Computed values

formula & symmetry & method & K0 [GPa] \\
\hline
palladium(IV) oxide & Pnnm & r2SCAN meta-GGA & 208 \\
ZnAl₂GeSb₄ & I4̄ & r²SCAN+rVV10 & 56 \\
CaPr3Ni4 & P-6m2 & r2SCAN meta-GGA & 43 \\
LiAlW₄Si₇N₁₆ & R3̄m & r2SCAN meta-GGA & 121 \\
LiCuO₂ & P2₁/c & r²SCAN+U+rVV10 & 97 \\
WRh₂ & Pnma & r2SCAN meta-GGA & 311 \\
hafnium oxysulfide & P2₁3 & r2SCAN meta-GGA & 151 \\
niobium(IV) telluride & C2/m & r2SCAN meta-GGA & 37 \\